According to r2SCAN, HfRuPdGa [I-4m2] has a quadrupole coupling size (Ru) of 28.1 MHz, a highest NQR line (Ru) of 8.44 MHz, a field gradient Vzz (Pd) of 3.34 ×10²¹ V/m², a field gradient's asymmetry (Pd) of 0.00, a quadrupole coupling size (Pd) of 53.4 MHz and a highest NQR line (Pd) of 16.0 MHz.
According to r2SCAN+U+rVV10, F19 O5 V6 [Cm] has a largest spin moment within a sphere of 0.74 μB.
At the r2SCAN shifted to the HSE06 gap level, Rb4P2Se6·4H2O [Pnnm] shows a refractive index at 589 nm (along a) of 2.00, a refractive index at 589 nm (along b) of 2.12 and a refractive index at 589 nm (along c) of 2.18.
At the r2SCAN level, lanthanum yttrium rhodium arsenide (La2YRh4As3) [P-4m2] shows a reflectance (450 nm) of 48 %, a reflectance (550 nm) of 48 %, a reflectance (633 nm) of 48 % and a reflectance (650 nm) of 47 %.
At the r2SCAN level, HfNiCu intermetallic [Cmcm] shows an absorption of a small sphere in water (400 to 700 nm) of 16 μm²/μm³ and an absorption of a small sphere in water (700 to 1350 nm) of 5.5 μm²/μm³.
At the r2SCAN shifted to the HSE06 gap level, Cs2 F1 O3 P1 [Pnma] shows a refractive index at 589 nm (along a) of 1.56, a refractive index at 589 nm (along b) of 1.58 and a refractive index at 589 nm (along c) of 1.58.
According to r2SCAN, HfFeZn11 intermetallic [C2/m] has a sizes of spin moments (with spin-orbit coupling, Fe) of 2.52 μB.
According to r2SCAN, copper vanadium oxide (Cu2V2O7) [C2/m] has an electron density of states mass of 4.1 m_e, an effective density of conduction states at 300 K of 2.1e+20 per cm³, a distance to the next conduction band of its spin of 1.31 eV, a hole mass of 7.6 m_e, a hole density of states mass of 11 m_e and an effective density of valence states at 300 K of 8.9e+20 per cm³.